Task: estimate the r²SCAN+rVV10 result for Au replacing Mg in MgZnSe2 in No. 115 (ordered alloy).
Answer: distance from the Au atom to its nearest neighbour, Se (charge 0) 2.55 Å, displacement of the Au atom from the lattice site (charge 0) 0.04 Å, distance from the Au atom to its nearest neighbour, Se (charge -1) 2.60 Å and displacement of the Au atom from the lattice site (charge -1) 0.04 Å